First-principles data

Compound; System; Method; Remark; Isotropic ¹⁷O hyperfine constant a_iso [MHz]; ¹⁷O hyperfine tensor eigenvalue closest to zero [MHz]; ¹⁷O hyperfine tensor eigenvalue of second-largest magnitude [MHz]; Largest-magnitude ¹⁷O A-tensor principal component [MHz]
a-InGaZnO4 at a low density of 4.75 g/cm³; "O atom (neighbours Ga at 1.91 Å (which has 3 O), Zn at 2.09 Å (3 O), In at 2.17 Å (5 O), In at 2.44 Å (6 O); 2.62 Å from the defect) at an O vacancy holding one H (charge 0; as H on metal; the missing O was bonded to 2 Ga and 1 Zn; nearest metals Zn at 1.7 Å, Ga at 1.7 Å, Ga at 2.7 Å, Ga at 3.6 Å and In at 3.8 Å)"; HSE06 on r2SCAN geometries; "not checked against measurements; a learned potential made the glass; it may ionize in a larger cell; this form is never the stable one in HSE06"; -95.0; -83.0; -83.0; -120